Calculated properties

Neutral V$_{\mathrm{Sb}}$ (4-fold site) in Sr$_2$Rh$_4$NiSb$_3$ (P$\bar{4}$m2, tetragonal) (cell size N$_{atoms}$ = 30) was studied in DFT (r2SCAN), where its mean outward shift of the defect site's first shell of neighbours equals -0.528 Å and its largest shift of a host atom equals 1.357 Å.
Within DFT (r2SCAN), the V_O⁰ defect (site 4 of 4) in NbWTi₂O₈ (Cmm2) (24-atom simulation cell) is found to have a mean outward shift of the defect site's first shell of neighbours of -0.283 Å and a largest shift of a host atom of 0.374 Å.